First-principles data

At the r²SCAN+rVV10 with HSE06 band edges level, the Ir(100)/MoO3(100) interface (remark: this method failed a lab check: a barrier's change between two metals on one substrate) shows an n-type SBH of 0.254 eV and a p-type SBH of 2.95 eV.
At the r²SCAN+rVV10 level, MgO(100) covered by HfMo2(110) shows a shortest distance across the interface of 2.20 Å and an interfacial dipole of 2.51 eV.
At the r2SCAN level, LiTa4N3 (#166) shows an atomic volume of 12.6 Å³ per atom.
According to PBEsol, NiZnAs (#216) has a ρ of 7.54 g/cc, an energy above the convex hull of competing phases of 17 meV per atom and a density of states at the Fermi energy of 0.38 per eV per atom.
According to r²SCAN+rVV10, BeO(11-20) covered by Pd2B(010) (remark: this method failed a lab check: work of separation) has a work of separation of 0.721 J m⁻².
According to r2SCAN, CsY3ThCoNi2C9 (#31) has a theoretical bandgap energy of 0.00 eV.
At the r²SCAN+rVV10 level, AgInSe2(110) covered by Nb5Se4(110) (remark: this method failed a lab check: work of separation) shows a work of separation of 0.706 J m⁻².
According to r²SCAN+rVV10, Gd2Ti2O7(110) covered by ZnTe(110) has a work of separation of 0.402 J m⁻², a shortest distance across the interface of 1.99 Å and an interfacial dipole of 1.38 eV.